Simulation summary

Task: estimate the r2SCAN result for Sc4CoRhCu2 (R-3m).
Answer: shear modulus 46.1 GPa, elastic modulus 121 GPa, Poisson's ratio (μ) 0.31, density 5.88 g/cm³, bulk modulus (K) 106 GPa and A^U 0.09

Task: estimate the r2SCAN result for Y2Co3Ga (P63/mmc).
Answer: shear modulus 45.2 GPa, elastic modulus 118 GPa, Poisson's ratio (μ) 0.31, density 7.08 g/cm³, bulk modulus (K) 100 GPa and A^U 0.55

Q: What does r2SCAN+U give for Y2MgCrO6 (P-1, no. 2)?
A: The shear modulus is 79.1 GPa, the elastic modulus is 205 GPa, the Poisson's ratio (μ) is 0.29, the density is 5.29 g/cm³, the bulk modulus (K) is 161 GPa and the A^U is 0.72.

Q: What does r2SCAN give for ZnAl10O16 (R3m, no. 160)?
A: The shear modulus is 115 GPa, the elastic modulus is 292 GPa, the Poisson's ratio (μ) is 0.27, the density is 3.92 g/cm³, the bulk modulus (K) is 211 GPa and the A^U is 0.84.

Q: What does r2SCAN give for Nb8Pd (I4/mmm, no. 139)?
A: The shear modulus is 50.8 GPa, the elastic modulus is 139 GPa, the Poisson's ratio (μ) is 0.37, the density is 8.88 g/cm³, the bulk modulus (K) is 184 GPa and the A^U is 0.09.

Q: What does r2SCAN+rVV10 give for CClF3 (chlorotrifluoromethane) (Cmc2_1, no. 36)?
A: The shear modulus is 4.7 GPa, the elastic modulus is 12.0 GPa, the Poisson's ratio (μ) is 0.28, the density is 2.28 g/cm³, the bulk modulus (K) is 9.0 GPa and the A^U is 2.3.

Q: What does r2SCAN give for BaNiN3 (C2/m, no. 12)?
A: The shear modulus is 12.0 GPa, the elastic modulus is 32.5 GPa, the Poisson's ratio (μ) is 0.35, the density is 4.12 g/cm³, the bulk modulus (K) is 35.7 GPa and the A^U is 1.9.

Task: estimate the r2SCAN result for Zr5PdZn4 (P4/mmm, no. 123).
Answer: shear modulus 40.8 GPa, elastic modulus 110 GPa, Poisson's ratio (μ) 0.35, density 7.43 g/cm³, bulk modulus (K) 119 GPa and A^U 1.4

Q: What does r2SCAN give for Ca4Cu3Si (Pmm2, no. 25)?
A: The shear modulus is 23.1 GPa, the elastic modulus is 58.8 GPa, the Poisson's ratio (μ) is 0.27, the density is 3.28 g/cm³, the bulk modulus (K) is 42.9 GPa and the A^U is 0.42.

Task: estimate the r2SCAN result for Ba2Au3Ga (Pmm2, no. 25).
Answer: shear modulus 17.4 GPa, elastic modulus 46.6 GPa, Poisson's ratio (μ) 0.34, density 9.19 g/cm³, bulk modulus (K) 46.3 GPa and A^U 0.34

Q: What does r2SCAN+rVV10 give for SrNiSb (P6_3/mmc, no. 194)?
A: The shear modulus is 31.4 GPa, the elastic modulus is 80.9 GPa, the Poisson's ratio (μ) is 0.29, the density is 5.95 g/cm³, the bulk modulus (K) is 61.0 GPa and the A^U is 0.20.

Task: estimate the r2SCAN result for ThRh (Cmcm).
Answer: shear modulus 22.1 GPa, elastic modulus 62.5 GPa, Poisson's ratio (μ) 0.41, density 12 g/cm³, bulk modulus (K) 114 GPa and A^U 3.2

Task: estimate the r2SCAN result for SrY2MnN4 (Cmcm, no. 63).
Answer: shear modulus 75.9 GPa, elastic modulus 191 GPa, Poisson's ratio (μ) 0.26, density 5.29 g/cm³, bulk modulus (K) 131 GPa and A^U 0.25

Q: What does r2SCAN give for Co4SnSe8 (F-43m, no. 216)?
A: The shear modulus is 31.6 GPa, the elastic modulus is 81.9 GPa, the Poisson's ratio (μ) is 0.30, the density is 6.02 g/cm³, the bulk modulus (K) is 67.5 GPa and the A^U is 0.77.

Task: estimate the r2SCAN result for PbFCl-type PrOCl (P4/nmm).
Answer: shear modulus 38.9 GPa, elastic modulus 101 GPa, Poisson's ratio (μ) 0.30, density 5.57 g/cm³, bulk modulus (K) 81.4 GPa and A^U 0.46

Q: What does r2SCAN give for SrTa2O6 (strontium metatantalate) (C2/m, no. 12)?
A: The shear modulus is 52.0 GPa, the elastic modulus is 133 GPa, the Poisson's ratio (μ) is 0.28, the density is 6.85 g/cm³, the bulk modulus (K) is 97.1 GPa and the A^U is 1.0.